{"formula": "Ni at the Σ7 (321)[-111] symmetric tilt grain boundary in fcc Cu", "case": "1.05 solute atoms per nm²", "xc": "DFT-PBEsol", "remark": "the same calculation in r2SCAN missed its lab check; the solute's site lies off the boundary plane", "segregation energy from its most stable site in bulk Cu (negative if bound) (most stable site) [eV]": 0.01}